4H-SiC (space group P6₃mc, #186), cadmium atom occupying a silicon lattice site, 4H polytype, charge -1, spin 1/2, on the hexagonal site of Si, about C1 symmetry, nucleus: C with 4 Si at 1.87 to 1.89 Å, 6.41 Å from the atom with the most spin | hybrid DFT (HSE06) | A_iso(¹³C): 6.64 MHz | dipolar part of the ¹³C hyperfine interaction, (A∥ − A_iso)/2: 5.63 MHz | local spin population from Voronoi analysis: 0.047 electrons | s contribution to the site's PAW-sphere spin magnetisation: 0.002 electrons | PAW-sphere p spin population of the atom: 0.030 electrons
2H-WSe₂, vacancy on the tungsten sublattice, spin magnetic moments of 2 and 3 μB in charge states 0 and -1, respectively, metastable in charge state 0 | HISS (remark: the spin is unsure) | ΔQ (0/-1): 4.20 amu^½ Å | max. atomic displacement, 0/-1: 0.16 angstrom
diamond cubic Si, zinc on a lattice site paired with the nickel interstitial, charge 0, spin 1, about C3v symmetry, nucleus: Si with 4 Si at 2.34 to 2.37 Å and 1 Ni at 2.59 Å, 2.59 Å from the atom with the most spin, mean of 3 alike | DD-PBE0 on HSE06 geometries (remark: the ground state is unsure; the isotropic part lacks core polarization) | A_iso(²⁹Si): 3.41 MHz | anisotropic HF interaction constant b for ²⁹Si (defined by A∥ = a + 2b): 0.65 MHz
Si–C cleavage reaction of Si(OH)₃-CH₂SiH₃ (a cluster modeling SiC or SiCO) with HF in water, 3 further explicit waters, etchant at 1 mol/L, a second alternative to the lowest path found, direct path with no adduct | r2SCAN-D4/SMD//B3LYP-D4 (remark: this method missed its lab check) | ΔG‡(25 °C, largest rise from reactants or any earlier minimum): 151.0 kJ/mol